Computed values

Si2H6 adsorbed on hydroxylated rutile SnO2(110), with 4.7 terminal OH and 4.7 bridging OH per nm², coverage 0.78 per nm², intact by rev-vdW-DF2//r2SCAN+rVV10 (remark: not checked against measurements; depends on the slab's thickness; at best metastable, as a reacted form is lower in r2SCAN+rVV10) -> E$_{slab}$+ads − E$_{slab}$ − E$_{ads}$,free -0.34 eV